Calculated properties

compound  symmetry  case  method  remark  result
gaseous RuHF2⁻  -  triplet, anion of: difluorohydridoruthenium  ωB97X-D3(BJ)  -  zero-point vibrational energy 0.247 eV
tantalum nitride (TaN)  P-62m  V_Ta–Cl complex, the lowest of the inequivalent Ta sites, Cl next to 1 Ta and 6 N, including the vacancy's formation, Cl taken from HCl with release of H2, removed Ta referred to the pure element  r2SCAN+rVV10 on rescaled r2SCAN geometries  not checked against measurements  solution energy without ZPE correction 7.03 eV; solution energy with zero-point vibrational energy (ZPVE) evaluated at the r2SCAN level 7.04 eV
OH-terminated amorphous Al$_2$O$_3$ (7.2 OH nm⁻²)  -  reaction O-[C3H9Si]* + MoO2Cl2 → O-MoOCl2(O[C3H9Si])* at a full inhibitor layer of (dimethylamino)trimethylsilane (bound by SiMe3(NMe2) + H* → SiC3H9* + C2H7N; 2.7 per nm²), less one molecule per cell,, 1.11 nm² cell, gas at 10 Pa  transition-state theory on ωB97M-V//r2SCAN+rVV10  not checked against measurements; from a constrained structure, not a true saddle; one patch of a glass that a learned potential made; the slab has a lower form; with estimated vibrations  common logarithm of the forward reaction rate coefficient (per second, from the adsorbed state) at 400 °C 0.4
amorphous mixed oxide of indium, gallium and zinc in the atomic proportions 1:2:1  -  O atom (bonded to 1 Ga and 3 Zn at 1.88 to 2.08 Å), defect-free, quenched sample 1  LAK on r2SCAN geometries  such values missed their lab check; a learned potential made the glass  ¹⁷O quadrupole coupling C_Q (eQV_zz/h) -2.49 MHz
amorphous InGaZnO4  -  O atom (bonded to 2 Ga and 1 Zn; 3.92 Å from the defect) at interstitial H (charge +1; as a hydroxyl; nearest metals Ga at 2.3 Å, Zn at 2.5 Å, Zn at 2.5 Å, In at 2.6 Å and Zn at 2.7 Å)  r²SCAN  such values missed their lab check; a learned potential made the glass  ¹⁷O quadrupole coupling C_Q (eQV_zz/h) 5.93 MHz; electric field gradient asymmetry parameter 0.30
α-cristobalite SiO$_2$(101) with 4.9 single Si-OH groups per nm²  -  reaction O-AlMe2* + H2O → O-AlMe(OH)* + CH4 (co-reactant's ligand exchange; following O-H* + AlMe3 → O-AlMe2* + CH4; the grafted Al is bonded to one O and one OH of the surface), 1.63 nm² cell  transition-state theory on ωB97M-V//r2SCAN+rVV10 with a CCSD(T) cluster correction  r2SCAN+rVV10 missed its lab check on barriers  log10[k(400 °C)/s⁻¹], starting from the adsorbed state 4.9
Mo(CH$_3$)Cl$_3$ + H → MoCl$_3$ + CH$_4$ reaction with all species adsorbed on Mo(110)  -  -  harmonic transition-state theory on RPBE//rev-vdW-DF2  a bond is so stretched that an adsorbate may be little more than its pieces; probably too high; only an estimate, as no saddle converged; further bonds break past the saddle  log10 of the forward rate constant in s⁻¹ at 200 °C, per site at unit coverages -0.6; log10 of the forward rate constant in s⁻¹ at 300 °C, per site at unit coverages 2.0; log10 of the forward rate constant in s⁻¹ at 400 °C, per site at unit coverages 3.9
gas-phase reaction Al(CH3)3 + Si(OOH)(OSiH3)3 → Al(OOSi(OSiH3)3)(CH3)2 + CH4  -  second reactant: a molecular model of a hydroperoxide; surface modeled: silica  ωB97M-V//ωB97X-D3(BJ)  not checked against measurements; the new group bends back onto the metal, which a surface may not allow  H(products) − H(reactants) at 298 K -193.7 kJ mol⁻¹; ΔG of reaction at 100 °C and 1 bar -165.5 kJ mol⁻¹; ΔG of reaction at 200 °C and 1 bar -158.6 kJ mol⁻¹; ΔG of reaction at 300 °C and 1 bar -151.8 kJ mol⁻¹; ΔG of reaction at 400 °C and 1 bar -145.0 kJ mol⁻¹
bare C54-TiSi2(001)  -  Mo(C6H6)2 adsorbed, 1.57 nm² cell  transition-state theory on rev-vdW-DF2//r2SCAN+rVV10  not checked against measurements; a lower, reacted state exists; a structure isn't fully relaxed; the slab has a lower form  k$_B$ T² d ln k$_{des}$/dT for molecular desorption at 250 °C 0.77 eV; base-10 logarithm of the rate constant for desorption of the intact molecule in s⁻¹ at 150 °C 6.9; base-10 logarithm of the rate constant for desorption of the intact molecule in s⁻¹ at 250 °C 8.7; base-10 logarithm of the rate constant for desorption of the intact molecule in s⁻¹ at 350 °C 9.8; base-10 logarithm of the rate constant for desorption of the intact molecule in s⁻¹ at 450 °C 10.7
Si(100)-(2×1), with one Cl on each dimer atom  -  one impact of a neutral 25 eV H atom, incident along the normal, on a line that passes 1.91 Å from Si 1.2 Å below the top and 0.14 Å from Si 2.5 Å below the top, slab at 0 K, at the moment of the greatest force on the projectile  RPBE on r2SCAN geometries  not checked against measurements; the pseudopotentials make the closest collision's repulsion too low; one trajectory, not a mean  potential energy relative to the slab at rest and the projectile at infinity 23.28 eV
amorphous Si$_3$N$_4$, surface groups: 4.3 NH$_2$/nm² + 4.3 NH/nm²  -  reaction [C4H11O3Si]* + Mo(CO)6 → [C4H11O3Si]Mo(CO)5* + CO at a full inhibitor layer of butyltrihydroxysilane (bound by Si(nBu)(OH)3 + NH2* → SiC4H11O3* + NH3; 3.4 per nm²), 1.16 nm² cell  ωB97M-V//r2SCAN+rVV10  not checked against measurements; its edge-sharing tetrahedra may be unusually reactive; one patch of a glass that a learned potential made; the separated products may be too high; the slab has a lower form  energy of the separated products relative to the separated reactants 1.08 eV
monoclinic (P21/c) HfO2 with Si on 3.12% of the cation sites  -  stress-free, one quasi-random Hf31SiO64 cell  LDA  -  ⟨ε^S⟩, static relative permittivity 17.7; smallest principal component of the clamped static dielectric tensor 14.7; intermediate principal static dielectric constant at constant strain 18.1; highest principal static relative permittivity at constant strain 20.4
gas-phase dissociation VO(OiPr)2 → VO(OiPr) + OiPr  -  -  r2SCAN-D4//ωB97X-D3(BJ)  not checked against measurements  ΔE$_{diss}$(0 K) 4.72 eV
reaction SiH2N(C(CH3)(NCH3))(CH3)* → Me-amd* + SiH2* on Sc/Si-terminated ScSi(010) (axes c < a < b)  -  Me-amd: N,N'-dimethylacetamidinate  RPBE//rev-vdW-DF2  not checked against measurements; the program warned about an electronic state  ΔE$_r$ (each adsorbed species calculated separately) -1.07 eV
SiICH$_2$CHCH$_2$(ads) → CH$_2$CHCH$_2$(ads) + SiI(ads) on CoSi$_2$(111) with Si termination  -  -  harmonic transition-state theory on optB88-vdW//rev-vdW-DF2  the same calculation in rev-vdW-DF2 missed its lab check on barriers  log₁₀ of the forward rate constant k$_f$ (s⁻¹) at 200 °C 0.7; log₁₀ of the forward rate constant k$_f$ (s⁻¹) at 300 °C 2.9; log₁₀ of the forward rate constant k$_f$ (s⁻¹) at 400 °C 4.5; log10 of the reverse rate coefficient in s⁻¹ per surface site at 300 °C, for unit coverages of the reacting species 4.6
antipolar Pbca-Hf$_{0.5}$Zr$_{0.5}$O$_2$ with 6.25% of the host cations replaced by lutetium and 1.56% of the oxygen sites left vacant to compensate  -  stress-free, one quasi-random Hf15Zr15Lu2O63 cell  r²SCAN  not checked against measurements  total energy difference with respect to the polar Pca2_1 polymorph -10.1 meV per formula unit
formation of the SiClI⁺/Cl⁻ ion pair in electron collisions with free SiCl$_2$I molecules  -  -  CCSD(T)//ωB97X-D3(BJ)  not checked against measurements  thermochemical onset at 0 K 8.40 eV
reaction Al(CH3CH(CH2)CH3)2(iPr-amd)* → Al(CH3CH(CH2)CH3)(iPr-amd)* + CH3CH(CH2)CH3* on Al/Co-terminated CoAl(110)  -  iPr-amd: N,N'-diisopropylacetamidinate  rev-vdW-DF2  further bonds break past the saddle  breaking Al-C bond distance at the TS 3.04 angstrom; TS imaginary mode frequency with a frozen slab (absolute value) 83 cm-1; net adsorbate charge at the transition state from Bader analysis -0.39 e; ZPE(TS) − ZPE(reactant state) -0.05 eV
Si_Zn with added H near the a-Al$_2$O$_3$/a-InGaZn$_4$O$_7$ interface  -  2.6 Å into the amorphous InGaZn4O7 from interface 1  HSE  one site in one model  net spin moment, q = +1 0.00 Bohr magnetons
Pt$_2$CuIn intermetallic  P4/mmm  -  TASK  not checked against measurements  a-axis ρ₀λ figure of merit in the constant-mean-free-path approximation 17.5 ×10⁻¹⁶ Ω m²; c-axis ρ₀λ figure of merit in the constant-mean-free-path approximation 11.2 ×10⁻¹⁶ Ω m²; directionally averaged resistivity–mean free path product, constant-λ approximation 14.7 ×10⁻¹⁶ Ω m²
single Cu atom adsorbed on clean orthorhombic NiSi(010) (Pnma axes, b shortest)  -  including any reaction with the surface  r2SCAN+rVV10  this method missed its lab check; it reacts with the surface, and a lower structure may well be missing; the thin slab distorts; the surface is metastable, as it has a lower form  atomic binding energy to the surface, referenced to the atom in vacuum (positive if bound) 4.25 eV
hydrogenated amorphous silicon (a-Si:H) containing 10% hydrogen (H$_{12}$Si$_{108}$ supercell)  -  one CO molecule, at one cell's lowest site, centred 2.63 Å from the nearest atom of the undisturbed glass, closest contact O to H 2.65 Å  r2SCAN+rVV10  not checked against measurements; a learned potential made the glass; for the intact gas, which may also react with the glass  solution energy (relative to the free gas, negative if bound) -0.34 eV; ΔZPE of dissolution 0.03 eV
amorphous oxide of Ga and Zn in the atomic ratio 5:1  -  O atom (neighbours Ga at 1.84 Å (which has 4 O), Ga at 1.91 Å (3 O), Ga at 1.96 Å (5 O); 3.35 Å from the defect) at an O vacancy holding one H (charge -1; as H on metal; the missing O was bonded to 3 Ga; nearest metals Ga at 1.6 Å, Ga at 1.8 Å, Ga at 2.1 Å, Ga at 3.4 Å and Ga at 3.4 Å)  HSE06 ΔSCF on r2SCAN geometries  not checked against measurements; a learned potential made the glass; metals trap two of the electrons, and in HSE06 such forms are almost never as stable as charge +1; without the cell's charged background, about 0.2 eV higher per unit of positive charge  O 1s XPS binding energy shift vs. the mean over O atoms in the defect-free film -0.23 eV
bare cobalt(0001) versus amorphous SiO$_2$, OH coverage 4.1 nm⁻²  -  initial uptake of bis(cyclopentadienyl)cobalt after the inhibitor bis(dimethylamino)dimethylsilane (100 Pa; a layer with a one-molecule gap in each cell wherever it stays, which leaves Co(0001) with none), precursor at 10 Pa  transition-state theory on optB88-vdW//r2SCAN+rVV10 (no better than guessing on published processes)  r2SCAN+rVV10 missed its lab check on sticking probabilities; first steps on ideal surfaces, not a film's selectivity; one patch of a glass that a learned potential made; the slab has a lower form; this approach missed its lab check on selectivity; uptake on Co(0001) may be too high; uptake on SiO2 is rough  log10 of the Co(0001)/SiO$_2$ uptake rate ratio at 150 °C 9.1; log10 of the Co(0001)/SiO$_2$ uptake rate ratio at 250 °C 8.3; log10 of the Co(0001)/SiO$_2$ uptake rate ratio at 350 °C 7.8
PH$_3$_ads on ruthenium (0001)  -  -  detailed balance with unit sticking on RPBE//rev-vdW-DF2  the same calculation in rev-vdW-DF2 missed its lab check on binding energies; some starts fell apart, so it may be short-lived  lg(k$_{des}$/s⁻¹) at T = 200 °C 4.9; lg(k$_{des}$/s⁻¹) at T = 300 °C 6.6; lg(k$_{des}$/s⁻¹) at T = 400 °C 7.9
hydroxylated monoclinic ZrO2(-111), with 4.5 bridging OH per nm²  -  C atom (in C2H3O2; bonded to 2 O and C) of reacted acetic acid (split into C2H3O2 (on Zr) and H (on O)), coverage 0.75 per nm²  r2SCAN ΔSCF on r2SCAN+rVV10 geometries  not checked against measurements; other products may be lower  C 1s chemical shift in the initial-state approximation, referenced to carbon bonded to 2 O and one C in the free AcOH molecule 0.06 eV
hcp Ti(0001) / Al-terminated θ-CuAl2(110) junction  -  listed from the bottom up, matched at 3:1 surface cells, strained by up to 3%, close-packed rows parallel  RPBE  the same calculation in r2SCAN missed its lab check; an idealized interface  interfacial work of adhesion, CuAl$_2$ overlayer on Ti 2.91 J m⁻²
unsupported (101) nanosheet comprising 3 cationic layers of t-Hf$_{0.5}$Zr$_{0.5}$O$_2$ (P42/nmc)  -  indexed on a 3.6 × 3.6 × 5.2 Å cell, Hf and Zr in alternate planes, bare  PBEsol in Quantum ESPRESSO on r2SCAN+rVV10 geometries  not checked against measurements; it may have no barrier to the lower form; only metastable  surface energy (mean of both faces) 1.23 J m⁻²
gas-phase reaction TiH(NMe2)3 → TiH(NMe2)2 + NMe2  -  -  a collision-limit estimate on PBE0-D3(BJ)  not checked against measurements  upper-bound log10 k(p→∞) at 200 °C, with k in s⁻¹ -15.6; upper-bound log10 k(p→∞) at 300 °C, with k in s⁻¹ -9.4; upper-bound log10 k(p→∞) at 400 °C, with k in s⁻¹ -5.0
magnesium oxide (MgO)  Fm-3m  in shear on (110) along [1-10], other stresses relaxed  r²SCAN  not checked against measurements; in r2SCAN an instability sets in before the peak  engineering shear strain at peak shear stress 28 %
vanadium nitride (VN)  P-6m2  $\mathrm{v_{V}}^{0}$, removed V referred to the pure element  r²SCAN  not checked against measurements  defect formation energy 4.61 eV
clean Ag(111)  -  ordered monolayer of the phosphonic acid C18H39O3P (R-PO(OH)2 → RPO3H* + ½ H2, R = octadecyl), 3.97 molecules per nm², 2 per cell  rev-vdW-DF2  this kind of calculation missed its lab check; such changes were mostly too negative  work function change upon coating -0.61 eV